Computed values

r2SCAN run on Hf₅Fe₂Cu intermetallic (P4mm) finished: theoretical density = 12.71 g/cm3, energy relative to the most stable decomposition products = 49 meV/atom, E_coh per atom = 5.73 eV atom⁻¹, total density of states (TDOS) at EF = 0.54 per eV per atom
r2SCAN run on Mn4AlSnGe (I4/mmm) finished: ΔEf = -0.1 eV atom⁻¹
r2SCAN run on NiPd₅In₂ intermetallic (I4mm) finished: net magnetic moment μ = 0.0 μ_B/atom
r²SCAN+rVV10 run on lithium zinc scandium sulfide LiZn₂ScS₄ (Pmn2₁) finished: net magnetic moment μ = 0.0 μ_B/atom